ordered Ga$_{0.75}$Al$_{0.25}$Sb (No. 215) / r2SCAN+rVV10 / total magnetic moment per atom: 0.00 μB/atom
O$_6$PbTi$_2$ (No. 12) / r2SCAN+rVV10 / total magnetic moment per atom: 0.00 μB/atom
BeCo$_3$Ge$_2$ (No. 38) / r²SCAN / total magnetic moment per atom: 0.00 μB/atom
AuBTaTi (No. 63) / PBEsol / total magnetic moment per atom: 0.00 μB/atom